Calculated properties

r²SCAN+rVV10 gives In(NO₃)₃·5H₂O (C2/c) a CBM effective mass of 17.00 m0. r2SCAN gives niobium metal (P6₃/mmc) an interband ε_2 averaged over 800–2500 nm of 56. r2SCAN predicts that AlMo (P4/nmm) has an average QTAIM atomic volume of Mo of 18.9 Å^3 and an average QTAIM atomic volume of Al of 11.5 Å^3. r2SCAN predicts that CaZn3Al4 (P4/mmm) has a V/N of 18 Å^3/atom. r²SCAN+rVV10 gives C₁₀H₁₈CdO₉ (C2/c) a per-atom electron population of the occupied O(2p) states of 4.9 and an oxygen 2p band centre (filled states only, valence band top at zero) of -3.53 eV. r2SCAN gives Au₅Pd₆V (Immm) an electronic density of states N(E_F) with SO coupling of 0.43 per eV per atom. r²SCAN+U predicts that F₅FeSr (Cm) has a calculated bandgap of 3.8 eV. r2SCAN gives GaMg₂P₂Ru₅ (P4/mbm) a calculated bandgap of 0.0 eV. r2SCAN predicts that Al₂Pt₂Zn (P4/mbm) has an electronic DOS at the Fermi energy of 0.23 per eV per atom. r²SCAN shifted to the HSE06 gap gives Ho₂O₁₄S₂Te₂Zn (P1̄) a long-wavelength refractive index of 1.81, an electronic contribution to the dielectric constant of 3.29, a refractive index at 589 nm of 1.84, a birefringence Δn at long wavelengths of 0.082, a birefringence (λ = 589 nm) of 0.090 and an Abbe number of 46. r2SCAN gives C₃Hf₈N₂ (C2/m) a bulk resistivity times mean free path along the axis where the product is largest of 25.1 ×10⁻¹⁶ Ω m². r²SCAN+SOC gives Au₂BaS₄Sn (C222₁) a spin-splitting energy ΔE (VB) of 0.00 meV, a valence-band spin-splitting strength α_v of 0.20 eV Å, a spin-splitting energy ΔE (CB) of 0.00 meV and a spin-splitting parameter α of the conduction band of 0.23 eV Å.